Calculated properties

Compound, Symmetry, Theory, Result
MgNiRuGa, Pmmm, DFT-r2SCAN, stiffness coefficient c11 238 GPa; stiffness coefficient c12 135 GPa; stiffness coefficient c13 105 GPa; stiffness coefficient c22 294 GPa; stiffness coefficient c23 83.4 GPa; stiffness coefficient c33 254 GPa
NaCrSnSe4, Pm, r²SCAN+rVV10, m*_DOS (electrons) 0.62 m_0; CB effective density of states at 300 K 1.2e+19 cm⁻³; separation between the lowest conduction band and the next one of the same spin 1.01 eV; hole mass 0.83 m_0; density of states effective mass of holes 1.9 m_0; valence-band effective DOS at 300 K 6.6e+19 cm⁻³
Y5Mg2Fe2, Cmce, DFT-r2SCAN, Bader partial charge averaged over Y sites 1.14 e; Bader partial charge averaged over Mg sites -0.89 e; Bader partial charge averaged over Fe sites -1.96 e
SrCuTiSe3, Cmcm, DFT-r2SCAN, Sr-site Vzz -1.02 ×10²¹ V/m²; asymmetry parameter η of the Sr EFG tensor 0.78; Sr quadrupolar coupling constant CQ (absolute value) 7.56 MHz; frequency of the uppermost Sr NQR line 1.19 MHz; Cu-site Vzz 0.079 ×10²¹ V/m²; asymmetry parameter η of the Cu EFG tensor 0.62
SrRh2Ge2, I4/mmm, DFT-r2SCAN, volume-normalised absorption cross-section of a small spherical particle in water over 400–700 nm 17 μm²/μm³; volume-normalised absorption cross-section of a small spherical particle in water over 700–1350 nm 6.8 μm²/μm³
DyIrGe, Pnma, DFT-r2SCAN, mean interband ε″ (800–2500 nm) 23
SrTiIrO6, P312, DFT-r2SCAN, dNN(Ir–O) 1.93 Å; dNN(Ti–O) 1.96 Å; dNN(Sr–O) 2.52 Å
C7H5MgNO5, P21/c, r²SCAN+rVV10, bulk modulus 34 GPa
TiFeRuSn, F-43m, DFT-r2SCAN, per-atom electron population of the occupied Sn(5s) states 1.3; mean energy of the filled tin 5s states measured from the valence band edge -9.18 eV; per-atom electron population of the occupied Sn(5p) states 2.9; mean energy of the filled tin 5p states measured from the valence band edge -4.42 eV
Mg2VN3, C2/c, r²SCAN shifted to the HSE06 gap, refractive index at 589 nm normal to the bc plane 2.77; refractive index at 589 nm for light polarized along b 2.98; c-axis refractive index at 589 nm 3.84
Ru2Rh4Pd, R-3m, DFT-r2SCAN, stiffness coefficient c11 530 GPa; stiffness coefficient c12 175 GPa; stiffness coefficient c13 140 GPa; stiffness coefficient c33 520 GPa; stiffness coefficient c44 118 GPa; stiffness coefficient c14 31.9 GPa
Y8CS3, R-3m, r²SCAN+rVV10, worst-axis ρ0λ 138 ×10⁻¹⁶ Ω m²